Within r2SCAN meta-GGA, Ga5Ru6Ta in Cmmm is found to have a lattice parameter a of 4.292 Å, a lattice parameter b of 12.80 Å, a c of 6.056 Å, a ρ_calc of 11.34 g cm⁻³, a mean distance to the closest neighbouring atom of 2.593 Å and a shortest nearest-neighbor distance of 2.568 Å.